Calculated properties

gas-phase reaction TaEt5 → TaHEt4 + C2H4 by ωB97M(2)//ωB97M-V (remark: not checked against measurements; the saddle lies below the separated products) -> activation enthalpy at 298 K (one step) 97.2 kJ/mol
cyclo[C(C)CCHCHCHCH]* + * → cyclo[C(C)CCCHCHCH]* + H* over Ru(10-15) by r²SCAN+rVV10//rev-vdW-DF2 (remark: not checked against measurements) -> reaction energy (each species adsorbed separately) 0.36 eV
a-InGaZnO4 (low density, 5.53 g/cc), O atom (bonded to 1 In and 2 Ga; 3.18 Å from the defect) at interstitial H (charge +1; as a hydroxyl; nearest metals Zn at 2.3 Å, Ga at 2.5 Å, In at 2.6 Å, Zn at 2.8 Å and In at 2.9 Å) by HSE06 on r²SCAN geometries (remark: such values missed their lab check; a learned potential made the glass) -> quadrupole coupling C_Q of ¹⁷O 5.89 MHz
gas-phase dissociative ionization e⁻ + Zr(NH2)(NMe2)2 → Zr(NH2)(NMe2) + NMe2⁺ + 2 e⁻ by PBE0-D3(BJ)//ωB97X-D3(BJ) (remark: not checked against measurements; a ground state's spin is unsure; the ion is taken intact, though it has a lower isomer) -> thermochemical threshold energy at 0 K 12.60 eV
gas-phase DEA reaction MoO2(NH2) + e⁻ → MoO(NH2)⁻ + O by CCSD(T)//ωB97X-D3(BJ) (remark: not checked against measurements; some of this molecule's thresholds have a large triples correction) -> thermochemical threshold energy at 0 K 5.73 eV
C11b-phase WSi2 bicrystal boundary of symmetric tilt type, with grain boundary plane (115) and rotation axis [1-10] by DFT (PBEsol) (remark: not checked against measurements; the work of separation may be too high; may not be converged) -> work of separation 3.72 J/m²
splitting of chemisorbed SiHI3 into adsorbed SiHI2 and an iodine adatom on Si-terminated NiSi2(111) by r²SCAN+rVV10//rev-vdW-DF2 (remark: the same calculation in rev-vdW-DF2 missed its lab check; the saddle is mainly another motion than the bond's breaking) -> activation barrier from the adsorbed reactant 0.37 eV, energy of the transition state relative to the gas-phase reactant -0.32 eV
interstitial O at the metastable form of the coincidence interface of C54 TiSi2(001) with N-terminated wurtzite AlN(000-1), one solute atom per 0.79 nm², matched at 4:9 surface cells, rotated by 0.1°, AlN strained by 2.5% and 1.9%, with a the shortest axis and c the longest by DFT (PBEsol) (remark: not checked against measurements; an idealized interface, with no sites tried inside the AlN; the clean interface may be only metastable) -> segregation energy from an interstitial site in bulk TiSi2 (negative if bound) (most stable site) -3.29 eV
*CH2CH → *C2H2 + *H on the N/Ti-terminated TiN(100) facet by r²SCAN+rVV10//rev-vdW-DF2 (remark: the same calculation in rev-vdW-DF2 missed its lab check) -> activation barrier from the adsorbed reactant 1.63 eV
antipolar Pbca HfO2 (010) slab in vacuum (6 cation layers), hkl for a 10.0 × 5.2 × 5.0 Å cell, ε_biax = -3%, bare by one-shot HSE06 on r²SCAN+rVV10 orbitals and geometries (remark: not checked against measurements) -> surface energy (mean of both faces, relative to the equally strained crystal) 1.9 J/m2, energy relative to the bulk monoclinic (P21/c) phase without strain 608.5 meV per cation, energy of the equally strained crystal that it was cut from relative to the bulk monoclinic (P21/c) phase without strain 147.0 meV per cation
gaseous Ga(allyl)Me, name: (allyl)(methyl)gallium by ωB97X-D3(BJ) -> zero-point energy 2.861 eV
native oxide of molybdenum, modeled as amorphous MoO3 with 4.1 OH per nm², reaction O-H* + HfI4 → O-HfI3* + HI, cell footprint 1.46 nm², gas pressure set to 10 Pa by transition-state theory on r²SCAN+rVV10 (remark: this method missed its lab check on sticking probabilities; includes a rearrangement of the surface; one patch of a glass that a learned potential made) -> Arrhenius activation energy of the reaction from the adsorbed state (250 °C) 0.71 eV, log10 of the prefactor of the reaction from the adsorbed state in s⁻¹ (250 °C) 13.6, log10 of the rate constant of the reaction from the adsorbed state in s⁻¹ (250 °C) 6.7